Calculated properties

Formula & Space group & Case & Method & Remark & Effective activation energy for W interstitial-mediated diffusion in the basal plane at 300 °C (formation + migration) [eV] \\
\hline
WAl$_5$ & #182 & 0.2 at.% excess Al & RPBE + dilute-defect thermodynamics & the same calculation in r2SCAN missed its lab check on diffusion in compounds; a lower path may exist; may depend on the cell's size & 7.87 \\